Calculated properties

ZrSeHI, sheet, two layers, parallel, Se over Zr by r²SCAN (remark: doubtful) => electron affinity (EA) 2.57 eV
Ga$_2$TeSe, 2D slab, bilayer, 0° twist, Se at the hollow site by r²SCAN (remark: doubtful) => electron affinity (EA) 3.66 eV
Te$_2$Se, 2D slab by r²SCAN+D3(BJ) (remark: doubtful) => electron affinity (EA) 4.92 eV
Sb$_2$S$_2$Te, 2D slab, two monolayers in the same orientation, sulfur above antimony by HSE12s => electron affinity (EA) 4.77 eV
BSe, sheet, two layers, turned 180°, Se over Se by MS-B86bl => electron affinity (EA) 2.73 eV
WSTe, sheet, two layers, turned 180°, S over W by HSE06@PBE (remark: doubtful) => electron affinity (EA) 2.73 eV
NbS$_2$H, 2D slab, bilayer, 180° twist, S on top of S by rev-vdW-DF2 => electron affinity (EA) 4.54 eV
LaFI$_2$, 2D slab, bilayer, 0° twist, I atop I by LDA => electron affinity (EA) 3.95 eV
GaSe, sheet, two layers, turned 180°, Se over a deeper Se by MVS => electron affinity (EA) 3.40 eV
SiS$_2$, 2D slab, two stacked monolayers, same orientation, sulfur above deeper-lying sulfur by HSE06+D3 => electron affinity (EA) 4.74 eV
Po$_3$Bi$_2$, 2D slab, bilayer, 0° twist, Po atop Po by r²SCAN+D3(BJ) => electron affinity (EA) 4.37 eV
VSe$_2$H, 2D slab by LDA => electron affinity (EA) 4.49 eV
PbZnSe$_2$, 2D slab by mBEEF (remark: doubtful) => electron affinity (EA) 2.57 eV
Ag2BrI, sheet, two layers, turned 180°, I over Ag by LDA (remark: doubtful) => electron affinity (EA) 5.14 eV
InGaSe$_2$, 2D slab, bilayer, one layer rotated by 180°, Se at the hollow site by r²SCAN+D3(BJ) (remark: doubtful) => electron affinity (EA) 4.10 eV
GaAlSeS, 2D slab, bilayer, 0° twist, Se atop Se by r²SCAN-L (remark: doubtful) => electron affinity (EA) 3.31 eV
GaTeSiAs, sheet by HSE12 (remark: doubtful) => electron affinity (EA) 3.84 eV
SrH$_2$S$_2$, 2D slab, two monolayers stacked with a 180° twist, hydrogen above sulfur by rVV10 => electron affinity (EA) 1.78 eV
Te2As2S, sheet, two layers, parallel, Te over S by r²SCAN+rVV10 => electron affinity (EA) 3.97 eV
Mg$_2$Ga$_2$S$_5$, 2D slab, two monolayers in the same orientation, sulfur above gallium by MS0 => electron affinity (EA) 3.75 eV
PbZnSeTe, 2D slab, two monolayers stacked with a 180° twist, selenium above tellurium by HSE06+D3 (remark: doubtful) => electron affinity (EA) 4.21 eV
NiO$_2$, 2D slab, two stacked monolayers, same orientation, oxygen above deeper-lying oxygen by HISS => electron affinity (EA) 6.90 eV
PbAt$_2$, 2D slab, bilayer, one layer rotated by 180°, At over deeper-lying At by TPSS => electron affinity (EA) 3.83 eV
CaMgSbI, 2D slab, two monolayers stacked with a 180° twist, iodine above calcium by rVV10 => electron affinity (EA) 3.75 eV
HfSSe, 2D slab by PBE0@PBE => electron affinity (EA) 4.25 eV
NpO$_2$F$_2$, 2D slab by BEEF-vdW => electron affinity (EA) 7.55 eV
SiP, 2D slab, bilayer, one layer rotated by 180°, P at the hollow site by HSE06+D3 => electron affinity (EA) 4.35 eV
GeP, 2D slab, bilayer, 0° twist, P atop P by rVV10 => electron affinity (EA) 4.90 eV
SnAt$_2$, 2D slab, bilayer, 180° twist, At on top of At by r²SCAN+rVV10 => electron affinity (EA) 3.80 eV
Po$_2$Bi$_2$S, 2D slab by HSE06+D3 => electron affinity (EA) 4.17 eV
SnGeTe$_2$, 2D slab by vdW-DF2 (remark: doubtful) => electron affinity (EA) 4.33 eV
SnHgSe$_2$, 2D slab by EV93 (remark: doubtful) => electron affinity (EA) 3.83 eV